Simulation summary

With rev-vdW-DF2, we obtain for the band of the twist of CH2 bonded to C and O (one mode per cell) at the reacting site after the step O-H* + SiMe3(OEt) → O-SiMe2(OEt)* + CH4 on amorphous SiO2 surface with 4.1 OH groups per nm² (in-plane cell area of 1.5 nm²) (remark: such values missed their lab check in r2SCAN+rVV10; one small patch, and a learned potential made the glass; the product may have lower forms) an ω_harm of 1270 1/cm.
Calculations on the recoil ejection of HfF4 from the surface of a-HfO2 with OH at 6.7 per nm², then fluorine-substituted (F for OH, 6.7 per nm²) (HfF4 kicked as a unit along the outward surface normal, shared ligands included, bound by 2 Hf-O and 3 F-Hf bonds, Hf 1.90 Å below the topmost atom, 1.19 nm² supercell, T = 0 K) with r²SCAN (remark: not checked against measurements; a learned potential made the glass) yield an unrelaxed removal energy of neutral HfF4 (all atoms fixed) of 12.96 eV.